Simulation summary

cubic Ba2MgSeO6 in #225
functional: DD-RSH-CAM
calculated band gap: 4.18 eV

FeTaF6 in Fm-3m, +2% uniaxial strain along [001], other dimensions held
functional: DFT (r2SCAN)
calculated band gap: 0.00 eV

trigonal VSnS2Se2 in #164, biaxially strained by -1% in the (0001) plane
functional: rVV10
calculated band gap: 0.00 eV

cubic La4Ni3PtBi4 in #215
functional: hybrid DFT (HSE06)
calculated band gap: 0.35 eV

monoclinic Nb3C2 in #12
functional: hybrid DFT (HSE06)
calculated band gap: 0.00 eV

delafossite CuInO2, +1.5% [11-20] uniaxial strain, lateral dimensions fixed
functional: HISS
calculated band gap: 2.61 eV

trigonal Ba3Zr2PbO9 in #164, (0001) in-plane biaxial strain of -2.25%, no out-of-plane cell relaxation
functional: B1WC
calculated band gap: 4.78 eV

orthorhombic TiInSi in #63
functional: hybrid DFT (HSE06)
calculated band gap: 0.00 eV

KSnP in R3m
functional: DFT (LDA)
calculated band gap: 0.71 eV

cubic Ba4Ag in #221
functional: hybrid DFT (HSE06)
calculated band gap: 0.00 eV

tetragonal LaSi2Al2 in #139, in the LaGa2Al2 lattice
functional: HISS
calculated band gap: 0.00 eV

tetragonal Y2ZnGeN4 in #82
functional: hybrid DFT (HSE06)
calculated band gap: 3.31 eV

CaLaCu2As2 in P-3m1, on the lattice of CaLaPd2As2
functional: r²SCAN+rVV10
calculated band gap: 0.00 eV

trigonal TiHf2O6 in #162
functional: r²SCANh
calculated band gap: 3.49 eV

α-PbO2 in #60, uniaxial strain ε = +0.5% along [100]
functional: HSE12+SOC
calculated band gap: 0.83 eV
expt.: unstrained PbO2 (β, P42/mnm): optical gap = 1.7 eV

zinc-blende InSb in F-43m
functional: hybrid DFT (HSE06)
calculated band gap: 0.37 eV
expt.: band gap = 0.18 eV (zincblende, 298 K)